Simulation summary

With r2SCAN+rVV10 on rescaled r2SCAN geometries, we obtain for N bound to the Al vacancy in intermetallic TiAl$_3$ (space group #139) (the lowest of the inequivalent Al sites, N next to 3 Al and 2 Ti, including the vacancy's formation, N taken from NH3 with release of H2, removed Al referred to the pure element) (remark: not checked against measurements) an energy of solution ΔE$_{sol}$ (ZPE not included) of 1.54 eV and a solution energy E$_{sol}$ with r²SCAN ZPE of 1.11 eV.
With RPBE on rescaled r2SCAN geometries, we obtain for O bound to the Al vacancy in intermetallic CoAl (space group #221) (O next to 1 Co and 4 Al, one Co atom moved from its own site to a site of Al, including the vacancy's formation, O taken from O2 gas, removed Al referred to the pure element) (remark: not checked against measurements; run without spin, though r2SCAN would give the crystal moments; run without spin, though it lies lower with spin) an energy of solution ΔE$_{sol}$ (ZPE not included) of 1.39 eV and a solution energy E$_{sol}$ with r²SCAN ZPE of 1.42 eV.
With RPBE on r2SCAN geometries, we obtain for a Cu$_{\mathrm{N}}$ center in tantalum nitride TaN (space group #187) (remark: not checked against measurements; may not be converged with the cell's size) a solution energy of Cu relative to bulk Cu and N$_2$ of 7.98 eV.
Calculations on a Ti$_{\mathrm{Ta}}$ center in tantalum carbide TaC (space group #225) with RPBE on r2SCAN geometries (remark: not checked against measurements) yield a defect formation energy of dissolved Ti, chemical potentials fixed by bulk Ti and bulk Ta of -0.93 eV.